Q: What does transition-state theory on rev-vdW-DF2//r2SCAN+rVV10 (no better than guessing on published processes) give for the initial uptake of WF6 after the inhibitor bis(dimethylamino)dimethylsilane (100 Pa; a layer with a one-molecule gap in each cell wherever it stays) on bare TiN(100) vs. a-SiO2, σ(OH) = 4.1 nm⁻² (precursor partial pressure 10 Pa) (remark: this method missed its lab check on sticking probabilities; first steps on ideal surfaces, not a film's selectivity; one patch of a glass that a learned potential made; the slab has a lower form; this approach missed its lab check on selectivity)?
A: The log10 of the uptake rate on TiN(100) over that on SiO2 (250 °C) is 12.5.